Computed values

Compound & System & Theory & Remark & Result \\
\hline
a-HfO$_{2}$ slab with 6.7 surface OH per nm² & HfCl4 adsorbed on a full inhibitor layer of iodoethane (bound by EtI → C2H5* + I*; 1.7 per nm²), 1.19 nm² cell, gas at 10 Pa & transition-state theory on HSE06-D3(BJ)//r2SCAN+rVV10 & not checked against measurements; one patch of a glass that a learned potential made; with estimated vibrations & log₁₀ of the equilibrium fractional surface coverage of the undissociated molecule at 250 °C, reactions excluded 0.0 \\
amorphous Si$_{3}$N$_{4}$ with 4.3 NH$_{2}$ and 4.3 NH per 100 Å² of surface & TiI4 adsorbed, 1.16 nm² cell, gas at 10 Pa & transition-state theory on rev-vdW-DF2//r2SCAN+rVV10 & not checked against measurements; one patch of a glass that a learned potential made; the slab has a lower form & log₁₀ of the equilibrium fractional surface coverage of the undissociated molecule at 250 °C, reactions excluded -4.3 \\
bare Ru(0001) slab & bis(ethylcyclopentadienyl)ruthenium adsorbed on a full inhibitor layer of C6H6 (bound by C6H6 → C6H6*; 2.5 per nm²), less one molecule per cell,, 1.57 nm² cell, gas at 10 Pa & transition-state theory on r2SCAN+rVV10 & not checked against measurements; with estimated vibrations & log₁₀ of the equilibrium fractional surface coverage of the undissociated molecule at 250 °C, reactions excluded -6.0 \\
bare Mo(110) slab & MoO2Cl2 adsorbed on a full inhibitor layer of butanal (bound by butanal → C4H7O* + ½ H2; 5.9 per nm²), less one molecule per cell,, 1.54 nm² cell, gas at 10 Pa & transition-state theory on r2SCAN+rVV10 & not checked against measurements; the adsorbed precursor is ionized, so this holds only at about one per cell; with estimated vibrations & log₁₀ of the equilibrium fractional surface coverage of the undissociated molecule at 400 °C, reactions excluded -7.2 \\
bare W(110) & MoOF4 adsorbed on a full inhibitor layer of aniline (bound by aniline → C6H6N* + ½ H2; 2.0 per nm²), 1.48 nm² cell, gas at 10 Pa & transition-state theory on optB88-vdW//r2SCAN+rVV10 & not checked against measurements; with estimated vibrations & log₁₀ of the equilibrium fractional surface coverage of the undissociated molecule at 400 °C, reactions excluded 0.0 \\
a-SiO$_{2}$ slab with 4.1 surface OH per nm² & MoO2Cl2 adsorbed on a full inhibitor layer of 2,2,6,6-tetramethyl-3,5-heptanedione (enol) (bound by Hthd + OH* → C11H19O2* + H2O; 1.4 per nm²), less one molecule per cell,, 1.45 nm² cell, gas at 10 Pa & transition-state theory on ωB97M-V//r2SCAN+rVV10 & not checked against measurements; one patch of a glass that a learned potential made; the slab has a lower form; with estimated vibrations & log₁₀ of the equilibrium fractional surface coverage of the undissociated molecule at 400 °C, reactions excluded -6.4 \\
adsorbate-free amorphous Al$_{2}$O$_{3}$ & HfCl4 adsorbed on a full inhibitor layer of (dimethylamino)trimethylsilane (bound by SiMe3(NMe2) → SiC4H12N* + CH3*; 0.9 per nm²), 1.11 nm² cell, gas at 10 Pa & transition-state theory on ωB97M-V//r2SCAN+rVV10 & not checked against measurements; one patch of a glass that a learned potential made; with estimated vibrations & log₁₀ of the equilibrium fractional surface coverage of the undissociated molecule at 250 °C, reactions excluded 0.0 \\
hydroxylated m-ZrO$_{2}$($\bar{1}$11) surface (4.5 bridging OH/nm²) & H2O adsorbed on a full inhibitor layer of bis(dimethylamino)dimethylsilane (bound by SiMe2(NMe2)2 + H* → SiC4H12N* + C2H7N; 2.3 per nm²), 1.33 nm² cell, gas at 10 Pa & transition-state theory on r2SCAN+rVV10 & this method missed its lab check on layers' densities and losses & log₁₀ of the equilibrium fractional surface coverage of the undissociated molecule at 250 °C, reactions excluded -2.7 \\